First-principles data

formula  symmetry  method  volume [Å³ per atom]
iridium gallium boride (Ir3Ga2B)  Pmm2, no. 25  r2SCAN  13